DFT-r2SCAN predicts that CuBeTe2 (R3m) has a resistivity × mean free path (ρλ) of 21.0 10⁻¹⁶ Ω m², a resistivity × electron MFP, best axis of 17.9 10⁻¹⁶ Ω m², a resistivity × electron MFP, worst axis of 32.2 10⁻¹⁶ Ω m² and a net transport spin polarization along the majority-spin direction of 0.00 %. DFT-r2SCAN predicts that Nb4N5 (I4/m, No. 87) has a resistivity × mean free path (ρλ) of 15.2 10⁻¹⁶ Ω m², a resistivity × electron MFP, best axis of 7.1 10⁻¹⁶ Ω m², a resistivity × electron MFP, worst axis of 35.5 10⁻¹⁶ Ω m² and a net transport spin polarization along the majority-spin direction of 0.00 %. DFT-r2SCAN gives CsNdIr4Si4 (P4/mmm, No. 123) a resistivity × mean free path (ρλ) of 25.7 10⁻¹⁶ Ω m², a resistivity × electron MFP, best axis of 18.3 10⁻¹⁶ Ω m², a resistivity × electron MFP, worst axis of 125.7 10⁻¹⁶ Ω m² and a net transport spin polarization along the majority-spin direction of 0.00 %. DFT-r2SCAN predicts that Hf4AsN4Te (P-6m2, No. 187) has a resistivity × mean free path (ρλ) of 36.8 10⁻¹⁶ Ω m², a resistivity × electron MFP, best axis of 24.5 10⁻¹⁶ Ω m² and a net transport spin polarization along the majority-spin direction of 0.00 %. DFT-r2SCAN gives NbO-type WN a resistivity × mean free path (ρλ) of 12.0 10⁻¹⁶ Ω m², a resistivity × electron MFP, best axis of 12.0 10⁻¹⁶ Ω m², a resistivity × electron MFP, worst axis of 12.0 10⁻¹⁶ Ω m² and a net transport spin polarization along the majority-spin direction of 0.00 %. DFT-r2SCAN gives ZrGe2 (Fddd, No. 70) a resistivity × mean free path (ρλ) of 13.8 10⁻¹⁶ Ω m², a resistivity × electron MFP, best axis of 11.8 10⁻¹⁶ Ω m², a resistivity × electron MFP, worst axis of 15.8 10⁻¹⁶ Ω m² and a net transport spin polarization along the majority-spin direction of 0.00 %. DFT-r2SCAN predicts that Zr5Ge3 (P6_3/mcm, No. 193) has a resistivity × mean free path (ρλ) of 25.5 10⁻¹⁶ Ω m², a resistivity × electron MFP, best axis of 18.4 10⁻¹⁶ Ω m², a resistivity × electron MFP, worst axis of 31.5 10⁻¹⁶ Ω m² and a net transport spin polarization along the majority-spin direction of 0.00 %. DFT-r2SCAN gives Th4TiN5 (Immm, No. 71) a resistivity × mean free path (ρλ) of 18.5 10⁻¹⁶ Ω m², a resistivity × electron MFP, best axis of 14.4 10⁻¹⁶ Ω m², a resistivity × electron MFP, worst axis of 31.5 10⁻¹⁶ Ω m² and a net transport spin polarization along the majority-spin direction of 0.00 %.